DFT results

AgIn₂PSe₂ (I-4m2), under biaxial strain of -1% in the (001) plane; HSE06; length of lattice vector a: 4.162 Å; lattice parameter c: 18.82 Å; density ρ: 5.362 g cm⁻³; mean nearest-neighbour distance: 2.588 Å; minimum first-shell coordination distance d_min of P: 2.550 Å; first-shell P bond distance (max.): 2.550 Å
Ba₂Ag₂SeTeF₂ (P4mm), under biaxial strain of -1.5% in the (100) plane; r2SCAN; volume: 23.3 Å3/atom
B₂NP (R3m); GFN1-xTB (tight binding); volume: 8.9 Å3/atom
NaAgPtCl₆ (P312); TASK (remark: doubtful); conduction-band effective mass: 2.81 m0
Ga3AlNAs3 (Cm); r2SCAN; average DOS within approximately ±0.2 eV of the Fermi level: 0.028 states/eV per atom
TiNbGe (P-62m); r2SCAN (remark: doubtful); phonon-limited in-plane resistivity ρab at 300 K: 107.6 μΩ-cm; ρc (phonon-limited, 300 K): 184.9 μΩ-cm; total EPC strength λ: 0.486; electron mean free path at 300 K: 2.437 nm
Au₄CuIn (C2/m); optB86b-vdW (remark: doubtful: it includes the strain energy of another functional's geometry); enthalpy of formation: -0.07 eV atom⁻¹
ordered In₀.₅Ga₀.₂₅Al₀.₂₅As (P3m1); GFN1-xTB (tight binding); volume: 24.6 Å3/atom